1. unsupported 6-cation-layer HfO$_{2}$ (100) slab cleaved from the monoclinic P21/c phase, Cl substituted for O at 2 Cl per O, 1 O replaced per 27 Å² on each face: r²SCAN+rVV10 (remark: not checked against measurements) interlayer relaxation between cation layers 1 and 2 relative to the bulk (numbered from the surface, averaged over both faces) 4.1 %, interlayer relaxation between cation layers 2 and 3 relative to the bulk (numbered from the surface, averaged over both faces) -0.1 %, interlayer relaxation between cation layers 3 and 4 relative to the bulk (numbered from the surface, averaged over both faces) 0.0 %
2. a free-standing (112) film of 4 cation layers cut from tetragonal (P42/nmc) Hf0.5Zr0.5O2, indexed on a 3.6 × 3.6 × 5.2 Å cell, Hf and Zr in alternate planes, bare: r²SCAN+rVV10 (remark: this method missed its lab check; the film left that phase as it relaxed, and what it became depends on the search) interlayer relaxation between cation layers 1 and 2 relative to the bulk (numbered from the surface, averaged over both faces) -35.8 %, interlayer relaxation between cation layers 2 and 3 relative to the bulk (numbered from the surface, averaged over both faces) 41.9 %
3. slab model of the tetragonal ZrO$_{2}$ (001) surface (P42/nmc, free-standing, 8 cation layers), 3.6 × 3.6 × 5.2 Å cell setting, bare surfaces, lateral lattice parameters relaxed, areas from the unrelaxed slab: r²SCAN+rVV10 (remark: this method missed its lab check; the film left that phase as it relaxed, and what it became depends on the search) interlayer relaxation between cation layers 1 and 2 relative to the bulk (numbered from the surface, averaged over both faces) -4.6 %, interlayer relaxation between cation layers 2 and 3 relative to the bulk (numbered from the surface, averaged over both faces) 5.6 %, interlayer relaxation between cation layers 3 and 4 relative to the bulk (numbered from the surface, averaged over both faces) -5.2 %, interlayer relaxation between cation layers 4 and 5 relative to the bulk (numbered from the surface, averaged over both faces) 5.2 %
4. a free-standing (101) film of 4 cation layers cut from anatase (I41/amd) TiO2, 2×1 cell, with 2 NH3 taken up on each face per 39 Å² cell: r²SCAN+rVV10 (remark: not checked against measurements) interlayer relaxation between cation layers 1 and 2 relative to the bulk (numbered from the surface, averaged over both faces) 0.4 %, interlayer relaxation between cation layers 2 and 3 relative to the bulk (numbered from the surface, averaged over both faces) -0.4 %